Computed values

compound & symmetry & system & measured & theory & remark & result \\
\hline
tetragonal AgHf & P4/nmm, #129 & - & - & vdW-DF2 & - & electronic density of states near the Fermi level (within about 0.2 eV) 0.582 states/eV per atom; mean carrier speed at the Fermi energy 4.724 10⁵ m/s; polycrystalline shear modulus in the Voigt-Reuss-Hill approximation 39.17 GPa; polycrystalline Young's modulus (Hill) 103.5 GPa; C11 136.0 GPa; C12 79.55 GPa \\
orthorhombic Zn$_2$PdLaSi & Imm2, #44 & - & - & DFT-PBEsol & - & enthalpy of formation -0.62 eV atom⁻¹ \\
rhombohedral NiLaO$_3$ & - & - & - & RPA@r2SCAN & - & enthalpy of formation -2.36 eV atom⁻¹ \\
KRhF6 & R-3 & +2% biaxial strain in the (10-10) plane, other dimensions held & - & DFT-HSE06 & - & largest local magnetic moment (spin contribution) 1.361 μB \\
CsH & Pm-3m & +2% biaxial strain in the (111) plane & - & vdW-DF-C09 & doubtful & electron effective mass 0.37 m_e \\
tetragonal Ni$_{15}$CoMn$_4$ & P4/mmm, #123 & - & - & MACE-MPA-0 (machine-learned potential) & - & enthalpy of formation -0.10 eV atom⁻¹ \\
Ca2Sr2SiGe & P-4m2 & at 1.5 GPa & - & DFT-HSE06 & - & average volume per atom 32.8 Å³ per atom \\
trigonal Tl$_2$PtF$_6$ & P-3m1, #164 & - & - & DFT-r2SCAN & - & C33 42.86 GPa; C44 12.57 GPa; Hill-averaged Poisson ratio 0.345; longitudinal wave velocity of the polycrystalline aggregate 2.505 km/s; transverse wave speed c$_T$ in a polycrystalline solid 1.218 km/s; θ$_D$ from the mean sound velocity 161.2 K \\
FeCo4Ga3 & Pmmm & - & - & DFT-PBEsol & - & average volume per atom 11.5 Å³ per atom \\
cubic cesium lead bromide & - & - & - & DFT-PBEsol & - & enthalpy of formation -1.41 eV atom⁻¹ \\
Na2ZnSiSe4 & I-4 & at 2 GPa & - & vdW-DF & - & electron effective mass 0.23 m_e \\
orthorhombic CuCoRuTa & Pmmm, #47 & - & - & r2SCAN+SOC & - & net magnetization 0.23 μB/atom \\
tetragonal ZrCaLi$_2$As$_4$ & P4mm, #99 & under biaxial strain of +1.5% in the (110) plane & - & DFT-r2SCAN & - & electronic density of states near the Fermi level (within about 0.2 eV) 0.311 states/eV per atom; strain energy 2.862 meV per atom; avg. in-plane stress (+ = tension) 1.778 GPa \\
rhombohedral Al$_3$Ga$_4$SbAs$_6$ & R3m, #160 & applied [11-20]–[0001] shear of +1.5% & - & DFT-PBEsol & - & strain energy 0.559 meV per atom; shearing stress 0.509 GPa \\
trigonal Pb$_3$SeTe$_2$ & P-3m1, #164 & - & - & DFT-PBEsol & - & average volume per atom 31.7 Å³ per atom \\
YHfFe2CGe2 & Cm & at 2.5 GPa & - & SG4 & - & electronic density of states near the Fermi level (within about 0.2 eV) 0.503 states/eV per atom \\
tetragonal PdPbBN & P4/nmm, #129 & - & - & DFT-r2SCAN & - & calculated density 9.366 g/cm³; average nearest-neighbor distance 1.939 Å; cell length a 3.896 Å; unit-cell parameter c 7.907 Å; average Pb-site bond length (5 nearest neighbors) 2.758 Å \\
TiVGe4 & F222 & +2.4% biaxial strain in the (001) plane & - & revTPSS & - & electronic density of states near the Fermi level (within about 0.2 eV) 0.476 states/eV per atom \\
trigonal GaHf$_6$As$_2$ & P3, #143 & - & - & MACE-MPA-0 (machine-learned potential) & - & lowest ω$_{opt}$(Γ) (< 0 if imaginary) 62.39 cm⁻¹ \\
monoclinic AuAg$_2$K$_3$As$_2$ & C2/m, #12 & - & - & DFT-HSE06 & - & computed band-gap energy 1.53 eV \\
Cr2B & I4/mcm & -2% biaxial strain in the (001) plane & unstrained Cr2B (CuAl2 type, I4/mcm): a = 5.18, c = 4.32 Å, density = 6.53 g/cm³ (theoretical (X-ray) density) & DFT-r2SCAN & - & cell length a 5.006 Å; unit-cell parameter c 4.312 Å; calculated density 7.055 g/cm³; average nearest-neighbor distance 2.157 Å; smallest first-neighbour distance of boron 2.156 Å; distance from boron to the furthest atom in its first coordination sphere 2.157 Å \\
Ga7AlTe2Se6 & P3m1 & at 6 GPa & - & DFT (LDA) & - & computed band-gap energy 0.28 eV \\
BaNi3 & R-3m & +3% biaxial strain in the (0001) plane, other dimensions held & - & DFT-r2SCAN & - & computed band-gap energy 0.00 eV \\
Zr2Ge & P4/nmm & - & - & DFT-HSE06 & doubtful: it includes the strain energy of another functional's geometry & enthalpy of formation -0.74 eV atom⁻¹ \\